DFT results

Within HSE, C on O's site next to Ca on Hf's site in monoclinic HfO2 [P21/c] (in its lowest form at each charge) (remark: the supercell may bias an open shell's anisotropy; not checked against measurements) is found to have a slope of the formation energy with tensile biaxial strain in the (001) plane (charge 0) of -187 meV/% and a slope of the formation energy with tensile strain under uniaxial stress along [100] (charge 0) of -123 meV/%.